First-principles data

DFT-r2SCAN predicts that trigonal Au2Ag3La4 (space group P-3m1, #164) has a nearest neighbours (Ag–Ag) of 2.98 Å, a nearest neighbours (La–Au) of 3.05 Å, a nearest neighbours (La–La) of 3.13 Å and a nearest neighbours (La–Ag) of 3.23 Å.